ωB97X-D3(BJ) predicts that the association complex formed by MoO$_2$F$_2$ and Zn(C$_2$H$_5$)$_2$ in the gas phase before they exchange ligands to yield MoO$_2$(C$_2$H$_5$)F and Zn(C$_2$H$_5$)F (singlet state) has a molybdenum–fluorine distance for the bond that the reaction cleaves of 1.85 Å, a MBO of the Mo–F bond that breaks in the reaction of 0.81, a zinc–carbon distance for the bond that the reaction cleaves of 1.97 Å, a MBO of the Zn–C bond that breaks in the reaction of 0.91, a Mo-C internuclear distance for the bond formed in going from reactants to products of 3.16 Å and a Mayer bond order (MBO) of the Mo–C bond created during the reaction of 0.10.
PBE0-D3(BJ)//ωB97X-D3(BJ) predicts that electron-impact ion-pair formation from gas-phase CF₃OCHF₂ producing CF₃O⁻ and CHF₂⁺ (parent molecule: difluoromethyl trifluoromethyl ether) (remark: not checked against measurements) has a thermochemical threshold at 0 K of 8.77 eV.
LC-ωPBE-D3(BJ)/SMD//B3LYP-D4 with no outer waters predicts that the aqueous equilibrium [Ru(H2O)6]³⁺ + C6H6NO6³⁻ ⇌ [Ru(C6H6NO6)(H2O)2] + 4 H2O (ligand, in any protonation state: nitrilotriacetate) (remark: the same calculation in ωB97M-V/SMD missed its lab check; the method's mean absolute error on like measurements is 8.8 log units) has a log10 of the association constant at 25 °C of 57.6.
optB88-vdW//rev-vdW-DF2 predicts that CH$_2$CHCCH* dissociation to CHCHCCH* and H* on NiSi(010) with mixed Ni/Si termination (indexed with b < a < c) (remark: not checked against measurements) has a reaction energy with each species adsorbed separately of 0.04 eV.
r²SCAN predicts that an O atom (of a hydroxyl; neighbours Zn at 1.99 Å (which has 4 O), Zn at 2.13 Å (4 O), In at 2.29 Å (6 O); H at 0.989 Å; 0.99 Å from the defect) at interstitial H (charge +1; as a hydroxyl; nearest metals Zn at 2.5 Å, Zn at 2.5 Å, In at 2.7 Å, In at 2.9 Å and Zn at 3.1 Å) in a-InZnO (In:Zn = 1:2) (remark: not checked against measurements; a learned potential made the glass; includes a lasting rearrangement of the glass; without the cell's charged background, about 0.2 eV higher per unit of positive charge; with the core hole its sign may differ) has an initial-state O 1s binding energy relative to the average for oxygen in the defect-free film of 1.17 eV and a defect-induced initial-state shift in the O 1s binding energy of the same atom of 1.18 eV.
r²SCAN gives complex of one oxygen vacancy and 2 hydrogen atoms near the a-Al$_2$O$_3$/a-InGaZn$_4$O$_7$ interface (6.4 Å into the a-InGaZn$_4$O$_7$ from interface 1) (remark: one site in one model; the passivant doesn't stay bonded at the defect; this method missed its lab check) an O-H bond distance, charge state +4 of 0.994 Å, a harmonic ν(O-H) at charge state +4 of 3159 cm-1, an O-H stretching-mode wavenumber including anharmonicity, charge state +4 of 2795 cm-1, a harmonic O-D stretch wavenumber at charge state +4 of 2299 cm-1 and an O-D stretch frequency including anharmonicity, defect charge +4 of 2111 cm-1.
PBE0-D3(BJ)//ωB97X-D3(BJ) predicts that e + MoCl$_2$Br$_3$ → Br + MoCl$_2$Br$_2$+ + 2e (dissociative ionization, gas phase) (remark: not checked against measurements) has a thermochemical threshold at 0 K of 9.84 eV.
optB88-vdW//r2SCAN+rVV10 predicts that the reaction MoOCl4 → MoOCl3* + Cl* at a full inhibitor layer of aniline (bound by aniline → C6H6N* + ½ H2; 4.5 per nm²) on bare TiN(100) (1.78 nm² cell) (remark: not checked against measurements; other bonds change too) has an energy change of reaction from isolated reactants to adsorbed products of -0.88 eV.
rev-vdW-DF2//r2SCAN+rVV10 gives the reaction Br* + H* → HBr(g) (recombinative desorption) at an atom of a step's edge and a top atom bonded to it (C-Br and Si-H) on otherwise H-terminated 4H-SiC(0001) with bilayer steps (2.62 nm² slab cell) (remark: not checked against measurements) an energy change of reaction, final state = separated products of 1.88 eV.
r2SCAN+rVV10 gives a 2-atom Pt cluster on bare AlN(10-10) (lowest form found, unreacted with the surface) (remark: this method missed its lab check) an energy per atom to break the cluster up completely into isolated adatoms on the surface of 0.31 eV, an energy to remove one atom from the cluster as an isolated adatom of 0.61 eV, a formation energy per atom relative to the bulk metal of 1.57 eV and a per-atom atomization energy of the supported cluster, to free atoms and the bare surface of 4.54 eV.
LAK on r2SCAN geometries gives an In atom (bonded to 5 O; to 6 O without the defect; 2.40 Å from the defect) at an O vacancy (charge 0; the missing O was bonded to 3 In and 1 Ga; nearest metals Ga at 1.8 Å, In at 2.0 Å, In at 2.4 Å, In at 2.5 Å and Ga at 3.5 Å) in amorphous In-Ga-Zn oxide (In:Ga:Zn = 2:1:2) (remark: such values missed their lab check, which had only other elements; a learned potential made the glass) a ¹¹⁵In quadrupolar coupling constant C_Q of -195 MHz.
r2SCAN+rVV10 gives the reaction Ti(NMe2)4 → C8H23N4Ti* + H* (by C-H scission; Ti(NMe2)4 = tetrakis(dimethylamido)titanium) at a full inhibitor layer of acetic acid (bound by AcOH → C2H3O2* + ½ H2; 7.6 per nm²), less one molecule per cell, on bare Ru(0001) surface (lateral cell area: 1.57 nm²) a d(C–H) of the reacting pair at the TS of 1.82 Å, a d(H–Ru) of the reacting pair at the TS of 1.85 Å and a d(C–Ru) of the reacting pair at the TS of 3.33 Å.
PBEsol on r2SCAN+rVV10 geometries predicts that a freestanding anatase-phase (I41/amd) TiO$_2$ nanosheet with (001) faces and 6 cation layers (2×2 cell, with 3 × (O replaced by 2 F) on each face per 57 Å² cell) (remark: not checked against measurements; these methods wrongly put other TiO2 phases below rutile) has an energy relative to the bulk rutile (P42/mnm) phase and free HF and H2O at 0 K of -177.7 meV per cation and a bulk energy of the corresponding polymorph with respect to rutile (P42/mnm) of -63.4 meV per cation.
LDA gives sphalerite-type AlN with Ca and Ta occupying 25% and 12.5% of the cation sublattice, respectively (zero stress, one Al$_{30}$Ca$_{12}$Ta$_6$N$_{48}$ special quasirandom structure (SQS)) (remark: not checked against measurements) a total energy difference with respect to the wurtzite phase of 58.2 meV per formula unit.
LC-ωPBE-D3(BJ)/SMD//B3LYP-D4 predicts that the aqueous cleavage of the Zn-O bond of Zn(OH)(H2O)2-OIn(OH)2(H2O) (a cluster model of an oxide of In, Ga, Zn or Sn, such as IGZO or ITO) by oxalic acid (with 3 extra explicit water molecules and 1 M etchant, route where the new group first attaches to the metal) (remark: this method missed its lab check; the change with temperature is unreliable; rough, as its top isn't a saddle; the metal has fewer neighbors than in many solids, so may react far more easily than its film; the metal may hold too few waters; ωB97M-V's barriers on metals are below measured ones; forms with a further bridge, which can be much lower, were left out) has a base-10 logarithm of the per-bond Eyring rate in s⁻¹ at 80 °C and an etchant concentration of 1 mol L⁻¹ of 7.4.
HSE06 ΔSCF on r2SCAN+rVV10 geometries predicts that a C atom (in C5HF6O2, which has no bond to the surface; bonded to H and 2 C) of reacted hexafluoroacetylacetone (enol) (split into C5HF6O2 (with no bond to the surface) and H (on N)) on β-Si$_3$N$_4$(0001) (6.0 NH$_2$/nm², 6.0 NH/nm²) (adsorbate coverage of 0.67 per nm²) (remark: not checked against measurements; other products may be lower) has a C 1s BE shift from C bonded to H and 2 C in Hhfac vapor of -3.63 eV.
transition-state theory with Eckart tunneling on ωB97M-V//ωB97X-D3(BJ) predicts that the gas-phase reaction MoO2Br2 + Si(OH)(NH2)3 → MoO2(OSi(NH2)3)Br + HBr (second reactant: a molecular model of a silanol on nitride; surface modeled: silicon nitride) (remark: not checked against measurements; another of the model's groups binds in the highest saddle, which may lie too low) has a log10 of the reaction efficiency k/k$_{coll}$ at 100 °C in the high-pressure limit of -6.6, a log10 of the reaction efficiency k/k$_{coll}$ at 200 °C in the high-pressure limit of -6.9, a log10 of the reaction efficiency k/k$_{coll}$ at 300 °C in the high-pressure limit of -7.0 and a log10 of the reaction efficiency k/k$_{coll}$ at 400 °C in the high-pressure limit of -7.1.
ωB97M-V//PBE0-D3(BJ) predicts that the gas-phase reaction Mg(acac)2(NH2Me) → Mg(acac)2 + MeNH2 (acac: acetylacetonato) (remark: not checked against measurements) has a BDE_298 of 61.8 kJ mol⁻¹, a Δ$_r$G (298 K, 1 bar) of 20 kJ mol⁻¹, a Δ$_r$G (500 K, 1 bar) of -11 kJ mol⁻¹ and a Δ$_r$G (700 K, 1 bar) of -41 kJ mol⁻¹.
RPBE//r2SCAN+rVV10 predicts that the reaction O(surface) + 2 HF(g) → 2 F(surface) + H2O(g) on fluorinated MgO(111) surface (13.1 bridging F/nm²) after substitution of 6.6 O/nm² with 2 F per O (lateral cell area of 0.92 nm²) (remark: not checked against measurements; a rebuilt layer, which a real surface needn't reach) has an average reaction energy from zero to this coverage of -1.77 eV and a mean energy of reaction for raising the coverage from 4.4 per nm² to this value of -2.00 eV.
r²SCAN predicts that the antiphase boundary with (110) as its boundary plane in cubic cobalt aluminide (CoAl) (Pm$\bar{3}$m, #221) (1/2[1$\bar{1}$1] shift, after a sideways translation away from the ideal geometry) (remark: rough) has an expansion normal to the fault plane of 0.17 Å.
r2SCAN+rVV10 predicts that Rh_5/1T-SnS$_2$ (monolayer) (lowest-energy structure found, unreacted with the surface) (remark: this method missed its lab check; a much lower form may have been missed; rests on an intact structure that is metastable against reacting with the surface) has an energy per atom to break the cluster up completely into isolated adatoms on the surface of -0.25 eV, an energy to remove one atom from the cluster as an isolated adatom of 0.62 eV, a formation energy per atom relative to the bulk metal of 1.40 eV, a per-atom atomization energy of the supported cluster, to free atoms and the bare surface of 4.39 eV and a reaction energy for dissociation into adsorbed fragments of 3 and 2 atoms of 1.36 eV.
transition-state theory on rev-vdW-DF2//r2SCAN+rVV10 gives the reaction O-[C4H12NSi]* + Ru(EtCp)2 → O-Ru(EtCp)* + [C4H12NSi]EtCp (Ru(EtCp)2 = bis(ethylcyclopentadienyl)ruthenium) at a full inhibitor layer of bis(dimethylamino)dimethylsilane (bound by SiMe2(NMe2)2 + H* → SiC4H12N* + C2H7N; 0.7 per nm²) on methylated amorphous SiO2 (a model of SiOCH), with 2.8 Si-CH3 and 1.4 OH per nm² (1.45 nm² cell, gas at 10 Pa) (remark: not checked against measurements; a higher saddle may lie on the way; from a constrained structure, not a true saddle; one patch of a glass that a learned potential made; the slab may have a lower form; with estimated vibrations) a log10 of the rate constant from the adsorbed state in s⁻¹ at 250 °C of -23.0.
scalar-relativistic r2SCAN gives an isolated neutral Be–N atom pair (spin treatment: unrestricted, state: lowest found) a spin-squared expectation value ⟨S²⟩ at 0.6 Å of 0.75, a spin-squared expectation value ⟨S²⟩ at 0.7 Å of 0.75, a spin-squared expectation value ⟨S²⟩ at 0.8 Å of 0.76, a spin-squared expectation value ⟨S²⟩ at 0.9 Å of 0.76, a spin-squared expectation value ⟨S²⟩ at 1 Å of 0.76 and a spin-squared expectation value ⟨S²⟩ at 1.1 Å of 0.76.
ωB97M-V//ωB97X-D3(BJ) predicts that (CF$_3$CO)$_2$O⁺ → CF$_3$CO⁺ + CF$_3$CO$_2$ (gas phase) (parent molecule: trifluoroacetic anhydride) (remark: not checked against measurements) has a dissociation energy at 0 K of 1.31 eV.